First-principles data

zinc silicon nitride (space group R3m), +4.5% (11-20) biaxial strain, out-of-plane dimension fixed; PBEsol; avg. NN distance rNN: 1.806 Å; distance from nitrogen to the closest atom in its first coordination shell: 1.681 Å; longest N–neighbour distance in the first coordination sphere: 2.274 Å
KO3Br (space group R3m), +3.6% (0001) biaxial strain, out-of-plane dimension fixed; r2SCAN; avg. NN distance rNN: 1.924 Å; distance from potassium to the closest atom in its first coordination shell: 2.925 Å; longest K–neighbour distance in the first coordination sphere: 3.159 Å